Simulation summary

## tetragonal Cs₃PdH₃ in No. 123
DFT (r2SCAN) results
density: 4.17 g/cm³
energy above competing phases: 44 meV/atom
cohesive energy: 2.13 eV/atom

## rhombohedral Ca₂Si₂Br in No. 166
r²SCAN+rVV10 results
formation energy: -0.99 eV/atom

## rhombohedral Li₃Al₂ in No. 166
DFT (PBEsol) results
resistivity at 300 K: 9.8 μΩ cm

## trigonal Mg₃Ni₂CuH₃ in No. 164
DFT (r2SCAN) results
volume: 10.4 Å³/atom

## tetragonal TlPdPS₄ in No. 140
DFT (r2SCAN) results
electronic permittivity: 5.60

## orthorhombic bismuth selenide chloride in No. 62
r²SCAN+D4 results
volume: 31.1 Å³/atom

## LiAl(CO3)2 in R-3
the Bethe-Salpeter equation (on r²SCAN's bands) results
binding energy of the lowest singlet exciton by the Bethe-Salpeter equation: 2.967 eV
height of the first bright exciton above the lowest singlet: 1080 meV
height of the lowest singlet exciton above the lowest triplet: 366.9 meV

## rhombohedral Ag₃S₈ in No. 148
DFT (r2SCAN) results
width of the clear window above the lowest plasmon: 0.00 eV
width of the hyperbolic range of photon energy: 0.00 eV
chroma C*: 45
lightness L*: 44
redness a*: 42
yellowness b*: 17

## rhombohedral K₂SrBe₂H₈ in No. 166
hybrid DFT (HSE06) results
calculated least direct gap: 5.76 eV

## tetragonal K₂TeCl₄ in No. 139
hybrid DFT (HSE06) results
calculated least direct gap: 3.13 eV

## trigonal Cd₅O₄(OH)₂ in No. 164
r²SCAN+D4 results
magnetic moment: 0.00 μB/atom

## V2O5 in P21/m, temperature: 300
r²SCAN+rVV10 results
lattice thermal conductivity in r2SCAN with dispersion forces at 300 K in the best direction: 6.2 W/(m K)
mean lattice thermal conductivity with one isotope of each element at 300 K by the Boltzmann equation in r2SCAN: 3.16 W/(m K)
mean width of the phonons, as a share of their frequency, in r2SCAN with dispersion forces at 300 K: 3.4 %
share of the lattice thermal conductivity that is tunnelling between modes at 300 K by the Boltzmann equation in r2SCAN: 12 %
share of the heat-carrying phonons' scattering that is by four-phonon collisions at 300 K by the Boltzmann equation in r2SCAN: 21 %
free path beyond which half of the heat is carried at 300 K by the Boltzmann equation in r2SCAN: 4.5 nm

## BaCd in Pm-3m
DFT (r2SCAN) results
calculated band gap: 0.00 eV

## NaCl-type calcium monotelluride
DFT (r2SCAN) results
hole mass in the heaviest direction: 0.611 mₑ
holes' distance to the next band at their edge: 0.00 eV
complexity factor of the electrons: 4.2

## rhombohedral NaSbSe₂ in No. 166
r²SCAN+rVV10 results
calculated Kane energy of the transition across the least direct gap: 0.64 eV
calculated height of the onset of absorption above the band gap: 0.52 eV

## tetragonal palladium(II) oxide chloride in No. 141, (1 1 0) slab
r²SCAN+rVV10 results
ionization potential: 6.71 eV